At the HSE06 on r2SCAN geometries level, the carbon vacancy in the carbon core of the 90° basal Shockley partial dislocation in SiC in #186 (4H polytype, Burgers vector 1/3⟨1-100⟩, line along ⟨11-20⟩, glide plane (0001), core structure: glide set, with the double-period reconstruction, one defect per 12.3 Å of line) (remark: the same calculation in r2SCAN missed its lab check in Si) shows a defect–dislocation interaction energy, attraction counted as positive, Fermi energy 0.49 eV above the valence band edge of 1.50 eV and a defect–dislocation interaction energy, attraction counted as positive, Fermi energy 2.91 eV above the valence band edge of 4.07 eV. At the dielectric-dependent r2SCAN hybrid on r2SCAN geometries level, the Si vacancy at the perfect screw dislocation in Si in Fd-3m (Burgers vector 1/2⟨110⟩, line along ⟨110⟩, core structure: glide set, reconstructed with a double period, one defect per 15.4 Å of line) (remark: the same calculation in r2SCAN missed its lab check; the clean core has a lower form) shows a defect–dislocation interaction energy at defect charge q = 0, with attraction counted as positive of 2.57 eV. At the r2SCAN on PBEsol geometries level, In on Mo's site at the 1/2⟨111⟩ screw dislocation in Mo in Im-3m (Burgers vector 1/2⟨111⟩, line along ⟨111⟩, one defect per 8.1 Å of line) (remark: this method missed its lab check in other metals) shows a binding energy to the dislocation (positive = attractive) of 0.62 eV. According to HSE06 on r2SCAN geometries, Zn substituting for Ga at the Ga core of a 30° Shockley partial in GaAs in #216 (Burgers vector 1/6⟨112⟩, line along ⟨110⟩, glide plane (111), core structure: glide set, with its core atoms paired along the line, one defect per 16.0 Å of line) (remark: the same calculation in r2SCAN missed its lab check in Si; includes the potential of a charged line, which depends on the cell) has a defect–dislocation interaction energy, attraction counted as positive, Fermi energy 0.42 eV above the valence band edge of 0.82 eV and a defect–dislocation interaction energy, attraction counted as positive, Fermi energy 1.27 eV above the valence band edge of 0.02 eV. At the RPBE on PBEsol geometries level, substitutional Rh on the Ru site at a prismatic ⟨a⟩ edge dislocation in Ru in #194 (Burgers vector 1/3⟨11-20⟩, line along [0001], glide plane (1-100), one defect per 8.5 Å of line) (remark: the same calculation in r2SCAN missed its lab check in other metals) shows a binding energy to the dislocation (positive = attractive) of 0.30 eV. According to r²SCAN, copper interstitial at the 30° Shockley partial in Ge in #227 (Burgers vector 1/6⟨112⟩, line along ⟨110⟩, glide plane (111), core structure: glide set, with its core atoms paired along the line, one defect per 16.1 Å of line) (remark: this method missed its lab check in Si) has a defect–dislocation interaction energy, attraction counted as positive, Fermi energy 0.09 eV above the valence band edge of 0.42 eV and a defect–dislocation interaction energy, attraction counted as positive, Fermi energy 0.23 eV above the valence band edge of 0.69 eV. According to RPBE on PBEsol geometries, In_W at the 1/2⟨111⟩ edge dislocation in W in #229 (Burgers vector 1/2⟨111⟩, line along ⟨112⟩, glide plane (110), one defect per 7.7 Å of line) (remark: the same calculation in r2SCAN missed its lab check) has a binding energy to the dislocation (positive = attractive) of 1.55 eV. According to RPBE on PBEsol geometries, Ga_Cu at the 1/2⟨110⟩ edge dislocation in Cu in #225 (Burgers vector 1/2⟨110⟩, line along ⟨112⟩, glide plane (111), one defect per 8.7 Å of line) (remark: the same calculation in r2SCAN missed its lab check) has a binding energy to the dislocation (positive = attractive) of 0.11 eV. According to RPBE on PBEsol geometries, Mg on Ti's site at the prismatic ⟨a⟩ edge dislocation in Ti in P63/mmc (Burgers vector 1/3⟨11-20⟩, line along [0001], glide plane (1-100), one defect per 9.2 Å of line) (remark: the same calculation in r2SCAN missed its lab check in other metals) has a binding energy to the dislocation (positive = attractive) of 0.25 eV. According to RPBE on PBEsol geometries, Y_Al at the 1/2⟨110⟩ edge dislocation in Al in #225 (Burgers vector 1/2⟨110⟩, line along ⟨112⟩, glide plane (111), one defect per 9.8 Å of line) (remark: the same calculation in r2SCAN missed its lab check) has a binding energy to the dislocation (positive = attractive) of 0.90 eV. At the PBEsol level, Ti on Ir's site at the 1/2⟨110⟩ 60° dislocation in Ir in Fm-3m (Burgers vector 1/2⟨110⟩, line along ⟨110⟩, glide plane (111), one defect per 8.1 Å of line) (remark: the same calculation in r2SCAN missed its lab check in other metals) shows a binding energy to the dislocation (positive = attractive) of 0.39 eV.